{"compound": "amorphous HfO2 with 6.7 OH/nm²", "system": "reaction O-H* + Ta(NtBu)(NEt2)3 → O-Ta(NtBu)(NEt2)2* + HNEt2 (first ligand exchange), 1.19 nm² cell", "method": "r2SCAN+rVV10", "remark": "crowded by its periodic images; one patch of a glass that a learned potential made", "Bader atomic charge Q(H) of the reacting atom in the transition-state structure [e]": 0.57, "Bader atomic charge Q(Ta) of the reacting atom in the transition-state structure [e]": 2.59, "Bader atomic charge Q(N) of the reacting atom in the transition-state structure [e]": -1.19}
{"compound": "hydroxylated β-Ga2O3(010) with 5.8 terminal and 5.8 bridging OH/nm²", "system": "reaction O-H* + GaMe2Cl → O-GaMeCl* + CH4 (first ligand exchange), 1.37 nm² cell", "method": "r2SCAN+rVV10", "Bader atomic charge Q(H) of the reacting atom in the transition-state structure [e]": 0.43, "Bader atomic charge Q(Ga) of the reacting atom in the transition-state structure [e]": 1.64, "Bader atomic charge Q(C) of the reacting atom in the transition-state structure [e]": -0.47}
{"compound": "hydroxylated wurtzite ZnO(10-10) with 3.0 terminal OH, 3.0 bridging OH and 3.0 H2O per nm²", "system": "reaction O-H* + Ta(NMe2)5 → O-Ta(NMe2)4* + HNMe2 (first ligand exchange), 1.34 nm² cell", "method": "r2SCAN+rVV10", "remark": "crowded by its periodic images", "Bader atomic charge Q(H) of the reacting atom in the transition-state structure [e]": 0.57, "Bader atomic charge Q(Ta) of the reacting atom in the transition-state structure [e]": 2.74, "Bader atomic charge Q(N) of the reacting atom in the transition-state structure [e]": -1.21}